When a neutral zinc vacancy defect in ordered Cd0.75Zn0.25Se in Amm2 (supercell size: 32 atoms, reference: pure elements) is calculated with GGA-PBEsol, the energy of formation is 3.21 eV. We ran TM on a neutral Zn vacancy (site 2 of 3) in MgZn3S3Te in Pm (32-atom cell, from the pure elements) (remark: doubtful: it includes the strain energy of another functional's geometry) and found that its energy of formation is 2.84 eV.